Computed values

## C on O's site with added F near the interface of amorphous SiO2 on amorphous InGaZnO4, 5.4 Å into the amorphous InGaZnO4 from interface 1
TASK results
remark: one site in one model; shallow levels aren't counted; includes a wider rearrangement of the stack
stable charge state q at E_F = E_V (amorphous InGaZnO₄): 5 e
q at E_F = E_CBM of amorphous InGaZnO₄: 3 e

## C on O's site with added H near the interface of amorphous Al2O3 on amorphous InGaZnO4, 3.5 Å into the amorphous InGaZnO4 from interface 2
TASK results
remark: one site in one model; shallow levels aren't counted; the passivant doesn't stay bonded at the defect; includes a wider rearrangement of the stack
stable charge state q at E_F = E_V (amorphous InGaZnO₄): 7 e
q at E_F = E_CBM of amorphous InGaZnO₄: 1 e